Computed values

Q: What does r2SCAN+rVV10 give for the ligand transfer F* + AlCl3 → Cl* + AlFCl2, which hands Cl to a top Hf atom (originally bonded to 5 F and 1 O) on amorphous HfO2 with 6.7 F per nm² (1.19 nm² cell) (remark: one patch of a glass that a learned potential made; the surface is metastable, as it has a lower form)?
A: The new Cl–Hf bond length in the product is 2.35 Å.